(001)-oriented NaCl-type tin selenide surface, film 15.0 angstroms in thickness by SCAN => surface energy γ 0.20 J m⁻²